{"formula": "rhombohedral Pb3Mg4TiO12", "sg": "R3, no. 146", "case": "(11-20) facet", "xc": "band alignment in G0W0 (on r2SCAN's bands)", "ionisation energy by G0W0 [eV]": 8.48, "electron affinity by G0W0 at the most stable face [eV]": 5.53}
{"formula": "tetragonal ZrMoRu2", "sg": "I4/mmm, no. 139", "xc": "r2SCAN+rVV10", "largest atomic moment [μB]": 0.37, "magnetisation [T]": 0.00, "size of the spin polarisation at Fermi level [%]": 0.0, "lead of parallel spins over the best other order [meV per magnetic atom]": -11}
{"formula": "trigonal SrBi2O6", "sg": "P-31m, no. 162", "xc": "r²SCAN", "density [g/cm³]": 6.92, "energy above competing phases [meV/atom]": 21, "cohesive energy [eV/atom]": 4.09}
{"formula": "rhombohedral Ac2Pt", "sg": "R-3m, no. 166", "xc": "r²SCAN", "density [g/cm³]": 9.11, "energy above competing phases [meV/atom]": 5, "cohesive energy [eV/atom]": 5.14, "states at Fermi level [per eV per atom]": 0.88}
{"formula": "CsCl-type YbRh", "xc": "r2SCAN+rVV10", "largest atomic moment [μB]": 0.56, "magnetisation [T]": 0.18, "size of the spin polarisation at Fermi level [%]": 82, "lead of parallel spins over the best other order [meV per magnetic atom]": 7}
{"formula": "stannite CuZn2GaSe4", "sg": "I-42m", "xc": "HSE", "calculated least direct gap [eV]": 1.86}
{"formula": "hexagonal KNaO2", "sg": "P6_3/mmc, no. 194", "case": "hydrogen interstitial", "xc": "the study of a defect (r2SCAN, against HSE06's band edges)", "defect's formation energy in mid-gap, under the growth that favours it [eV]": 0.45}
{"formula": "Ga2SbAs", "sg": "I-42d", "xc": "HSE", "calculated least direct gap [eV]": 1.07, "expt.": "GaAs0.5Sb0.5 (alloy, F-43m): band gap 0.81 eV"}